vacancy-compensated La-doped Pca2₁ ZrO2, La on 6.25% of cation sites and vacancies on 1.56% of O sites, (111) film, 0% epitaxial strain, one Zr30La2O63 SQS supercell by r2SCAN+rVV10 -> theoretical density 6.035 g/cc, effective polar phonon frequency 291 cm-1
reaction Ru(CH3NC(CH2)NCH3)(Me-amd)* → Ru(Me-amd)* + CH3NC(CH2)NCH3* on Ru(10-11), Me-amd: N,N'-dimethylacetamidinate by optB88-vdW//rev-vdW-DF2 (remark: the same calculation in rev-vdW-DF2 missed its lab check; no saddle was found on the path) -> barrier along the proposed path, relative to the adsorbed reactant 1.89 eV